Computed values

DFT (r2SCAN) gives Ag1 Si2 Ti2 (P4/mbm, #127) a magnetic moment per atom of 0.0 Bohr magnetons per atom.

DFT (r2SCAN) gives the (100) surface of U2Ru2Sn (P4/mbm) an electron work function of 4.0 eV.

r²SCAN+rVV10 predicts that Cd1 O3 Se1 (Pnma, #62) has an E$_{form}$ of -1.2 eV per atom. Measurements on Cd1 O3 Se1 (phase not stated) find a formation enthalpy of -137.5 kcal/mol (298 K).

DFT (r2SCAN) gives a H interstitial in C15 PrPt$_{2}$ (remark: 4f moments left out) a binding energy for single-H insertion of -0.43 eV, a ΔV on adding one H atom of 5.0 Å3 and a total magnetic moment of the cell with one extra H atom relative to the pristine cell of 0.00 μB.

DFT (r2SCAN) predicts that the (011) surface of Hf24InSi15 (Imm2) has a surface energy per unit area of 2.1 J m-2.

DFT (r2SCAN) predicts that the (210) La1 Pt1 Si1 surface (P2$_{1}$3, #198) has an electron work function of 3.7 eV.

hybrid DFT (HSE06) predicts that Cu4 Ge2 S7 Zn1 (Cc, #9) has a calculated minimum direct band gap of 1.73 eV and a calculated band gap with SOC of 1.72 eV.

r²SCAN+rVV10 predicts that Al1 In1 O2 (R$\bar{3}$m, #166) has a shear modulus G of 103 GPa and a Young's modulus of 258 GPa.

DFT (r2SCAN) gives bilayer manganite Sr$_{2}$NdMn$_{2}$O$_{7}$ a V/N of 12 Å^3/atom.

DFT (r2SCAN) predicts that Cu9Si (Cmmm) has a shear modulus G of 55 GPa and a Young's modulus of 148 GPa.

DFT (r2SCAN) gives Al6 Cu3 Fe1 (P3m1, #156) a calculated band gap E$_{g}$ of 0.0 eV.

DFT (r2SCAN) gives the (112) Mg1 Pd1 Sr1 surface (Pnma, #62) an electron work function of 3.1 eV.